{"formula": "AgAuCu3In", "sg": "P3m1, no. 156", "xc": "HSEsol", "mean atomic volume [Å³/atom]": 14.7}
{"formula": "CdHg3Mg4S2Se6", "sg": "Cm, no. 8", "case": "+2% axial strain along [010] at fixed cross-section", "xc": "HSE06", "computed energy gap [eV]": 1.13}
{"formula": "Sc2Pt6B", "sg": "Fm-3m", "xc": "OFR2", "DOS within ~0.2 eV of EF [states/eV per atom]": 0.687}
{"formula": "LiAcFeH6", "sg": "P3m1", "case": "-0.5% uniaxial strain along [0001]", "xc": "SevenNet-0 (machine-learned potential)", "mean atomic volume [Å³/atom]": 10.1}
{"formula": "alpha-KrF2", "sg": "I4/mmm, no. 139", "xc": "rVV10", "electron band mass [m0]": 0.97}
{"formula": "Fe3Pd8", "sg": "C2/m, no. 12", "xc": "PBEsol", "lowest Γ-point phonon frequency excluding acoustic modes (imaginary reported as negative) [cm-1]": 69.73}
{"formula": "UCu2As2", "sg": "P-3m1", "xc": "r2SCAN", "E_form [eV atom⁻¹]": -0.58}
{"formula": "YCoGa5", "sg": "P4/mmm, no. 123", "xc": "PBEsol", "DOS within ~0.2 eV of EF [states/eV per atom]": 0.270}